DFT results

| compound | symmetry | case | theory | mean transverse strain ε_trans [%] |
|---|---|---|---|---|
| SnS2 (stannic sulfide) | R-3m, rhombohedral | under uniaxial strain of +1.5% in the [1-100] direction | r2SCAN+D3(BJ) | -0.395 |
| TiSi2C3 | I-4m2, tetragonal | under uniaxial strain of +0.75% in the [001] direction | r²SCAN | -0.214 |
| TaSi2C3 | P3m1, trigonal | under uniaxial strain of +1% in the [0001] direction | r²SCAN | -0.171 |
| SrPbSn2O6 | R3 | +1.6% uniaxial strain along [0001] | r²SCAN | -0.342 |
| akimotoite (magnesium metasilicate) | - | under uniaxial strain of +0.75% in the [1-100] direction | r²SCAN | -0.176 |
| TaIrRhZn | I-4m2, tetragonal | under uniaxial strain of +0.75% in the [001] direction | r²SCAN | -0.298 |
| V2Ru3Zn | P4/mmm | -2.4% uniaxial strain along [001] | r²SCAN | 0.708 |
| BeZnTe2 | P-4m2, tetragonal | under uniaxial strain of -0.75% in the [001] direction | r²SCAN | 0.267 |
| PbAt2 | P6_3mc, hexagonal | under uniaxial strain of +2.4% in the [11-20] direction | r2SCAN+rVV10 | -0.781 |
| MgIn2SnO6 | R3, rhombohedral | under uniaxial strain of +1% in the [1-100] direction | r²SCAN | -0.320 |
| Sn2Ge3SiN8 | R3m, rhombohedral | under uniaxial strain of -1.5% in the [0001] direction | r²SCAN | 0.284 |
| Ga4Al4TeSe7 | P3m1, trigonal | under uniaxial strain of -2% in the [11-20] direction | r2SCAN+D3(BJ) | 0.427 |
| InGeTe2 | R-3m, rhombohedral | under uniaxial strain of -1% in the [1-100] direction | r²SCAN | 0.330 |
| 1T-VSe2 | P-3m1 | -2% uniaxial strain along [0001] | r2SCAN+D3(BJ) | 0.309 |
| MgO (magnesium monoxide) | P4_2/mnm, tetragonal | under uniaxial strain of -1% in the [110] direction | r²SCAN | 0.231 |
| ScBiS3 | R3c | +0.8% uniaxial strain along [1-100] | HSE | -0.267 |
| ZrTiSe2Te2 | P3m1, trigonal | under uniaxial strain of -0.5% in the [11-20] direction | r2SCAN+D3(BJ) | 0.114 |
| SrAgSCl | P4/nmm | +2.4% uniaxial strain along [001] | r²SCAN | -0.728 |
| Ti3In | I4/mmm, tetragonal | under uniaxial strain of +2% in the [001] direction | r²SCAN | -0.565 |
| VB2 | R-3m | +0.8% uniaxial strain along [0001] | r²SCAN | -0.139 |
| HfS2 (hafnium(IV) sulfide) | R-3m, rhombohedral | under uniaxial strain of -0.5% in the [0001] direction | HSE06+D3 | 0.009 |
| ScRhAu2 | P4/mmm, tetragonal | under uniaxial strain of +1.5% in the [110] direction | r²SCAN | -0.587 |
| chalcopyrite CuBS2 | - | under uniaxial strain of +0.5% in the [110] direction | r²SCAN | -0.125 |
| Ti2Pt2GeSi | R3m, rhombohedral | under uniaxial strain of -2.25% in the [0001] direction | r²SCAN | 0.625 |
| Hf2GeN4 | I-42d, tetragonal | under uniaxial strain of +1.2% in the [001] direction | r²SCAN | -0.277 |
| chalcopyrite magnesium germanium diphosphide | - | under uniaxial strain of +1.6% in the [001] direction | r²SCAN | -0.564 |
| InAl2P3 | I-4m2, tetragonal | under uniaxial strain of +3% in the [001] direction | r²SCAN | -0.962 |
| Sn2PbSi5 | P-42m, tetragonal | under uniaxial strain of -2.25% in the [001] direction | r²SCAN | 0.703 |
| BaSi2 (barium silicide) | P6/mmm, hexagonal | under uniaxial strain of -1% in the [11-20] direction | r²SCAN | 0.435 |
| ordered CdS0.6Se0.4 | I-4m2, tetragonal | under uniaxial strain of +1% in the [001] direction | HSE | -0.409 |
| hexagonal WC | P-6m2 | +0.8% uniaxial strain along [0001] | r²SCAN | -0.139 |
| EuAgSeF | P4/nmm, tetragonal | under uniaxial strain of +3% in the [110] direction | GGA-PBEsol | -1.010 |